First-principles data

At the SevenNet-l3i5 (machine-learned potential) level, AlTaNi$_2$ [P4/mmm] (remark: without LO-TO splitting) shows a highest phonon wavenumber at q = 0 (without LO–TO splitting) of 253 cm^-1.